Computed values

When ordered Sn<sub>0.5</sub>Ge<sub>0.5</sub> (space group I-4m2) is calculated with GGA-PBEsol, the atomic volume is 22.6 Å³/atom.
When Mn<sub>3</sub>WP<sub>2</sub>As<sub>2</sub> (space group Pm) ((001) in-plane biaxial strain of +1.2%) is calculated with GGA-PBEsol, the atomic volume is 13.6 Å³/atom.